Simulation summary

At the r2SCAN level, an In atom (bonded to 5 O; to 4 O without the defect; 3.96 Å from the defect) at an O vacancy with one H 4.6 Å away (charge +1; as H on metal; the missing O was bonded to 1 In and 3 Zn; the metals nearest to the vacant site are Zn at 1.9 Å, Zn at 2.3 Å, In at 2.6 Å, Zn at 2.9 Å and Ga at 3.2 Å) in a-InGaZnO4 (cooling rate 270 K/ps) (remark: not checked against measurements; a learned potential made the glass; includes a lasting rearrangement of the glass; without the cell's charged background, about 0.2 eV higher per unit of positive charge; with the core hole its sign may differ) shows an initial-state In 1s core-level binding energy shift relative to the In average in the defect-free film of 0.35 eV and an initial-state In 1s core-level binding energy shift relative to the same atom in the defect-free structure of 0.14 eV.
According to r2SCAN, an In atom (bonded to 5 O; 3.93 Å from the defect) at interstitial H (charge -1; as H on metal; nearest metals Ga at 1.6 Å, In at 1.9 Å, Ga at 2.9 Å, Ga at 3.3 Å and In at 3.6 Å) in amorphous In-Ga oxide (In:Ga = 1:2) (remark: not checked against measurements; a learned potential made the glass; usually not the lowest form at this charge; without the cell's charged background, about 0.2 eV higher per unit of positive charge; with the core hole its sign may differ) has an initial-state In 1s core-level binding energy shift relative to the In average in the defect-free film of -0.02 eV and an initial-state In 1s core-level binding energy shift relative to the same atom in the defect-free structure of -0.07 eV.
At the r2SCAN level, an In atom (bonded to 5 O; to 6 O without the defect; 2.52 Å from the defect) at an O vacancy (charge +2; the missing O was bonded to 4 In; nearest metals In at 2.1 Å, In at 2.2 Å, In at 2.5 Å, In at 2.6 Å and Zn at 3.4 Å) in amorphous 10:1:1 indium-gallium-zinc oxide (remark: not checked against measurements; a learned potential made the glass; without the cell's charged background, about 0.2 eV higher per unit of positive charge; with the core hole its sign may differ) shows an initial-state In 1s core-level binding energy shift relative to the In average in the defect-free film of -0.30 eV and an initial-state In 1s core-level binding energy shift relative to the same atom in the defect-free structure of 0.03 eV.
According to r2SCAN, an In atom (bonded to 4 O; to 5 O without the defect; 2.52 Å from the defect) at an O vacancy holding two H (charge +2; as one H on metal and a hydroxyl; the missing O was bonded to 2 In and 2 Zn; nearest metals Zn at 1.9 Å, Zn at 1.9 Å, In at 2.6 Å, In at 2.9 Å and Zn at 3.3 Å) in amorphous In-Zn oxide (In:Zn = 1:5) (remark: not checked against measurements; a learned potential made the glass; without the cell's charged background, about 0.2 eV higher per unit of positive charge; with the core hole its sign may differ) has an initial-state In 1s core-level binding energy shift relative to the In average in the defect-free film of 0.58 eV and an initial-state In 1s core-level binding energy shift relative to the same atom in the defect-free structure of 0.20 eV.
At the r2SCAN level, an In atom (neighbours O at 2.08, 2.13, 2.32, 2.37 and 2.49 Å; H at 1.77 Å; nearest metal In at 3.27 Å; 1.77 Å from the defect) at an O vacancy with one H 2.6 Å away (charge -1; as H on metal; the missing O was bonded to 3 In; the metals nearest to the vacant site are In at 1.7 Å, In at 1.8 Å, In at 2.3 Å, In at 3.1 Å and Ga at 3.4 Å) in amorphous 2:1:1 indium-gallium-zinc oxide (remark: not checked against measurements; a learned potential made the glass; it may ionize in a larger cell; metals trap two of the electrons, and in HSE06 such forms are almost never as stable as charge +1; without the cell's charged background, about 0.2 eV higher per unit of positive charge; with the core hole its sign may differ) shows an initial-state In 1s core-level binding energy shift relative to the In average in the defect-free film of 0.13 eV and an initial-state In 1s core-level binding energy shift relative to the same atom in the defect-free structure of -0.20 eV.
According to r2SCAN, an In atom (bonded to 4 O; to 6 O without the defect; 2.81 Å from the defect) at interstitial H (charge -1; as H on metal; nearest metals Zn at 1.7 Å, In at 2.0 Å, Zn at 2.7 Å, In at 2.8 Å and Zn at 2.9 Å) in indium zinc oxide (amorphous, 1 In per 2 Zn) (remark: not checked against measurements; a learned potential made the glass; usually not the lowest form at this charge; includes a lasting rearrangement of the glass; without the cell's charged background, about 0.2 eV higher per unit of positive charge; with the core hole its sign may differ) has an initial-state In 1s core-level binding energy shift relative to the In average in the defect-free film of 0.38 eV and an initial-state In 1s core-level binding energy shift relative to the same atom in the defect-free structure of 0.48 eV.
At the r2SCAN level, an In atom (with a share of the trapped electrons; neighbours O at 2.13, 2.15, 2.25 and 2.25 Å; nearest metal In at 2.81 Å; 1.94 Å from the defect) at an O vacancy holding one H (charge -1; as H on metal; the missing O was bonded to 3 In and 1 Zn; nearest metals In at 1.9 Å, In at 2.1 Å, In at 2.6 Å, Zn at 2.7 Å and In at 2.9 Å) in indium zinc oxide (amorphous, 2 In per 1 Zn) (remark: not checked against measurements; a learned potential made the glass; it may ionize in a larger cell; metals trap two of the electrons, and in HSE06 such forms are almost never as stable as charge +1; without the cell's charged background, about 0.2 eV higher per unit of positive charge; with the core hole its sign may differ) shows an initial-state In 1s core-level binding energy shift relative to the In average in the defect-free film of 0.48 eV and an initial-state In 1s core-level binding energy shift relative to the same atom in the defect-free structure of 0.23 eV.
According to r2SCAN, an In atom (neighbours O at 2.09, 2.12, 2.18 and 2.21 Å; H at 1.81 Å; nearest metal Ga at 3.20 Å; 1.81 Å from the defect) at an O vacancy holding two H (charge 0; as two H on metals; the missing O was bonded to 2 In and 2 Ga; nearest metals In at 1.9 Å, Ga at 2.1 Å, In at 2.1 Å, Ga at 2.9 Å and Ga at 3.4 Å) in indium gallium oxide (amorphous, 2 In per 1 Ga) (remark: not checked against measurements; a learned potential made the glass; includes a lasting rearrangement of the glass; with the core hole its sign may differ) has an initial-state In 1s core-level binding energy shift relative to the In average in the defect-free film of 0.18 eV and an initial-state In 1s core-level binding energy shift relative to the same atom in the defect-free structure of 0.27 eV.
At the r2SCAN level, an In atom (bonded to 6 O; 3.92 Å from the defect) at interstitial H (charge -1; as H on metal; nearest metals Zn at 1.8 Å, In at 1.8 Å, In at 2.7 Å, Zn at 3.3 Å and Zn at 3.3 Å) in amorphous 3:2:1 indium-gallium-zinc oxide (remark: not checked against measurements; a learned potential made the glass; usually not the lowest form at this charge; without the cell's charged background, about 0.2 eV higher per unit of positive charge; with the core hole its sign may differ) shows an initial-state In 1s core-level binding energy shift relative to the In average in the defect-free film of -0.16 eV and an initial-state In 1s core-level binding energy shift relative to the same atom in the defect-free structure of -0.12 eV.
According to r2SCAN, an In atom (bonded to 5 O; 3.23 Å from the defect) at an O vacancy (charge 0; the missing O was bonded to 3 In and 1 Ga; nearest metals Ga at 1.6 Å, In at 2.1 Å, In at 2.3 Å, In at 2.6 Å and In at 3.2 Å) in indium gallium oxide (amorphous, 1 In per 1 Ga) (remark: not checked against measurements; a learned potential made the glass; with the core hole its sign may differ) has an initial-state In 1s core-level binding energy shift relative to the In average in the defect-free film of 0.40 eV and an initial-state In 1s core-level binding energy shift relative to the same atom in the defect-free structure of 0.04 eV.
At the r2SCAN level, an In atom (bonded to 6 O; 2.79 Å from the defect) at interstitial H (charge +1; as a hydroxyl; nearest metals In at 2.6 Å, In at 2.7 Å, Ga at 2.7 Å, In at 2.8 Å and In at 3.0 Å) in amorphous 2:1:2 indium-gallium-zinc oxide (remark: not checked against measurements; a learned potential made the glass; without the cell's charged background, about 0.2 eV higher per unit of positive charge; with the core hole its sign may differ) shows an initial-state In 1s core-level binding energy shift relative to the In average in the defect-free film of 0.09 eV and an initial-state In 1s core-level binding energy shift relative to the same atom in the defect-free structure of 0.09 eV.
According to r2SCAN, an In atom (bonded to 6 O; 3.53 Å from the defect) at an O vacancy with one H 2.1 Å away (charge -1; as H on metal; the missing O was bonded to 2 Ga and 1 Zn; the metals nearest to the vacant site are Ga at 1.4 Å, Ga at 1.4 Å, Zn at 2.1 Å, In at 3.1 Å and Zn at 3.1 Å) in amorphous 1:1:2 indium-gallium-zinc oxide (remark: not checked against measurements; a learned potential made the glass; metals trap two of the electrons, and in HSE06 such forms are almost never as stable as charge +1; without the cell's charged background, about 0.2 eV higher per unit of positive charge; with the core hole its sign may differ) has an initial-state In 1s core-level binding energy shift relative to the In average in the defect-free film of -0.28 eV and an initial-state In 1s core-level binding energy shift relative to the same atom in the defect-free structure of -0.01 eV.
At the r2SCAN level, an In atom (bonded to 5 O; 3.87 Å from the defect) at interstitial H (charge -1; as H on metal; nearest metals In at 1.8 Å, In at 1.9 Å, In at 2.1 Å, Zn at 3.1 Å and In at 3.4 Å) in amorphous In-Zn oxide (In:Zn = 5:1) (remark: not checked against measurements; a learned potential made the glass; the structure isn't a minimum in HSE06; usually not the lowest form at this charge; without the cell's charged background, about 0.2 eV higher per unit of positive charge; with the core hole its sign may differ) shows an initial-state In 1s core-level binding energy shift relative to the In average in the defect-free film of 0.20 eV and an initial-state In 1s core-level binding energy shift relative to the same atom in the defect-free structure of -0.32 eV.
At the r2SCAN level, an In atom (neighbours O at 2.12, 2.17, 2.18 and 2.20 Å; H at 1.86 Å; nearest metal Zn at 3.17 Å; 1.86 Å from the defect) at an O vacancy with one H 2.0 Å away (charge -1; as H on metal; the missing O was bonded to 1 In, 1 Ga and 1 Zn; the metals nearest to the vacant site are Zn at 1.6 Å, Ga at 1.7 Å, In at 2.3 Å, Zn at 3.4 Å and In at 3.4 Å) in amorphous In-Ga-Zn oxide (In:Ga:Zn = 5:1:6) (remark: not checked against measurements; a learned potential made the glass; it may ionize in a larger cell; metals trap two of the electrons, and in HSE06 such forms are almost never as stable as charge +1; without the cell's charged background, about 0.2 eV higher per unit of positive charge; with the core hole its sign may differ) shows an initial-state In 1s core-level binding energy shift relative to the In average in the defect-free film of 0.24 eV and an initial-state In 1s core-level binding energy shift relative to the same atom in the defect-free structure of -0.11 eV.
According to r2SCAN, an In atom (bonded to 6 O; 3.97 Å from the defect) at interstitial H (charge -1; as H on metal; nearest metals Zn at 1.7 Å, Ga at 1.8 Å, In at 2.6 Å, Ga at 3.0 Å and Zn at 3.0 Å) in amorphous In-Ga-Zn oxide (In:Ga:Zn = 2:1:3) (remark: not checked against measurements; a learned potential made the glass; usually not the lowest form at this charge; without the cell's charged background, about 0.2 eV higher per unit of positive charge; with the core hole its sign may differ) has an initial-state In 1s core-level binding energy shift relative to the In average in the defect-free film of -0.03 eV and an initial-state In 1s core-level binding energy shift relative to the same atom in the defect-free structure of -0.11 eV.
At the r2SCAN level, an In atom (bonded to 6 O; 3.81 Å from the defect) at an O vacancy holding one H (charge -1; as H on metal; the missing O was bonded to 3 In and 1 Ga; nearest metals Ga at 1.7 Å, In at 1.9 Å, In at 2.4 Å, In at 2.5 Å and In at 3.6 Å) in indium gallium oxide (amorphous, 3 In per 1 Ga) (remark: not checked against measurements; a learned potential made the glass; it may ionize in a larger cell; metals trap two of the electrons, and in HSE06 such forms are almost never as stable as charge +1; without the cell's charged background, about 0.2 eV higher per unit of positive charge; with the core hole its sign may differ) shows an initial-state In 1s core-level binding energy shift relative to the In average in the defect-free film of 0.24 eV and an initial-state In 1s core-level binding energy shift relative to the same atom in the defect-free structure of 0.00 eV.